According to DFT-PBEsol, Al₅InNP₃As₂ (Pm) has an elastic Debye temperature of 417.1 K. According to DFT-r2SCAN, RhCu₄Al₅ (C2/m) has an elastic Debye temperature of 496.9 K. According to DFT-PBEsol, LaPtAl (C2/m) has an elastic Debye temperature of 233.0 K. According to DFT-PBEsol, ordered Mg₀.₅Cd₀.₅Te (P4̄m2) has an elastic Debye temperature of 169.0 K.